Computed values

When CuGeF$_{6}$ (P$\bar{1}$, triclinic) (at 600 K) is calculated with r2SCAN, the frequency below which heat is carried in 100 nm grains (50%) is 74 cm-1 and the frequency below which heat is carried in 100 nm grains (90%) is 393 cm-1.
When Sr2Al2GeO7 (P21) (at 600 K) is calculated with r2SCAN, the frequency below which heat is carried in 100 nm grains (50%) is 57 cm-1 and the frequency below which heat is carried in 100 nm grains (90%) is 341 cm-1.
We ran r2SCAN on erbium ruthenate pyrochlore (at 600 K) and found that its frequency below which heat is carried in 100 nm grains (50%) is 59 cm-1 and its frequency below which heat is carried in 100 nm grains (90%) is 407 cm-1.
When orthorhombic lithium gallium disulfide (at 600 K) is calculated with r2SCAN, the frequency below which heat is carried in 100 nm grains (50%) is 64 cm-1 and the frequency below which heat is carried in 100 nm grains (90%) is 131 cm-1.
We ran r2SCAN+U+rVV10 on Mn$_{2}$PdO$_{6}$ (P$\bar{3}$1m, trigonal) (at 600 K) and found that its frequency below which heat is carried in 100 nm grains (50%) is 146 cm-1 and its frequency below which heat is carried in 100 nm grains (90%) is 313 cm-1.
We ran r2SCAN on PtSnO4 (I41md) (at 300 K) and found that its frequency below which heat is carried in 100 nm grains (50%) is 105 cm-1 and its frequency below which heat is carried in 100 nm grains (90%) is 208 cm-1.
When Sr$_{3}$Ag$_{2}$Fe$_{2}$O$_{5}$Se$_{2}$ (I4/mmm, tetragonal) (at 300 K) is calculated with r2SCAN, the frequency below which heat is carried in 100 nm grains (50%) is 177 cm-1 and the frequency below which heat is carried in 100 nm grains (90%) is 383 cm-1.
We ran r2SCAN on Ba$_{2}$ZrSnO$_{6}$ (Fm$\bar{3}$m, cubic) (at 600 K) and found that its frequency below which heat is carried in 100 nm grains (50%) is 141 cm-1 and its frequency below which heat is carried in 100 nm grains (90%) is 315 cm-1.
When PdIn$_{6}$Ga$_{2}$O$_{8}$ (Fm$\bar{3}$m, cubic) (at 300 K) is calculated with r2SCAN, the frequency below which heat is carried in 100 nm grains (50%) is 71 cm-1 and the frequency below which heat is carried in 100 nm grains (90%) is 143 cm-1.
We ran r2SCAN on RbCr$_{5}$S$_{8}$ (C2/m, monoclinic) (at 600 K) and found that its frequency below which heat is carried in 100 nm grains (50%) is 115 cm-1 and its frequency below which heat is carried in 100 nm grains (90%) is 214 cm-1.
We ran r2SCAN+rVV10 on MnAsS4 (C2/m) (at 300 K) and found that its frequency below which heat is carried in 100 nm grains (50%) is 95 cm-1 and its frequency below which heat is carried in 100 nm grains (90%) is 189 cm-1.
We ran r2SCAN+rVV10 on Rb2Pt3S4 (Fmmm) (at 300 K) and found that its frequency below which heat is carried in 100 nm grains (50%) is 68 cm-1 and its frequency below which heat is carried in 100 nm grains (90%) is 159 cm-1.
When CuIn2PS2 (I-4m2) (at 300 K) is calculated with r2SCAN, the frequency below which heat is carried in 100 nm grains (50%) is 51 cm-1 and the frequency below which heat is carried in 100 nm grains (90%) is 102 cm-1.
We ran r2SCAN+U on Sr$_{3}$Fe$_{2}$(SeO$_{3}$)$_{6}$ (R$\bar{3}$c, rhombohedral) (at 300 K) and found that its frequency below which heat is carried in 100 nm grains (50%) is 43 cm-1 and its frequency below which heat is carried in 100 nm grains (90%) is 105 cm-1.
We ran r2SCAN on wurtzite beryllium telluride (at 600 K) and found that its frequency below which heat is carried in 100 nm grains (50%) is 98 cm-1 and its frequency below which heat is carried in 100 nm grains (90%) is 131 cm-1.
We ran r2SCAN on CrVO4-type indium orthophosphate (Cmcm, orthorhombic) (at 600 K) and found that its frequency below which heat is carried in 100 nm grains (50%) is 83 cm-1 and its frequency below which heat is carried in 100 nm grains (90%) is 245 cm-1.
When BiI$_{2}$Br (C2/m, monoclinic) (at 300 K) is calculated with r2SCAN+rVV10, the frequency below which heat is carried in 100 nm grains (50%) is 22 cm-1 and the frequency below which heat is carried in 100 nm grains (90%) is 109 cm-1.
We ran r2SCAN+U on CrVO4-type vanadium(III) orthophosphate (Cmcm, orthorhombic) (at 300 K) and found that its frequency below which heat is carried in 100 nm grains (50%) is 139 cm-1 and its frequency below which heat is carried in 100 nm grains (90%) is 297 cm-1.
We ran r2SCAN on Ca$_{3}$Al$_{2}$P$_{4}$ (C2/c, monoclinic) (at 300 K) and found that its frequency below which heat is carried in 100 nm grains (50%) is 78 cm-1 and its frequency below which heat is carried in 100 nm grains (90%) is 223 cm-1.
When Mn$_{2}$ZrS$_{4}$ (P4$_{1}$22, tetragonal) (at 300 K) is calculated with r2SCAN, the frequency below which heat is carried in 100 nm grains (50%) is 44 cm-1 and the frequency below which heat is carried in 100 nm grains (90%) is 107 cm-1.
When SrScO(BO$_{3}$) (Pnma, orthorhombic) (at 600 K) is calculated with r2SCAN, the frequency below which heat is carried in 100 nm grains (50%) is 86 cm-1 and the frequency below which heat is carried in 100 nm grains (90%) is 254 cm-1.
We ran r2SCAN+U on NiCoGeO$_{4}$ (Imma, orthorhombic) (at 600 K) and found that its frequency below which heat is carried in 100 nm grains (50%) is 113 cm-1 and its frequency below which heat is carried in 100 nm grains (90%) is 232 cm-1.
When FeTiF6 (P-1) (at 300 K) is calculated with r2SCAN+U, the frequency below which heat is carried in 100 nm grains (50%) is 71 cm-1 and the frequency below which heat is carried in 100 nm grains (90%) is 482 cm-1.
We ran r2SCAN on CaBi$_{2}$HfO$_{6}$ (R3, rhombohedral) (at 300 K) and found that its frequency below which heat is carried in 100 nm grains (50%) is 44 cm-1 and its frequency below which heat is carried in 100 nm grains (90%) is 210 cm-1.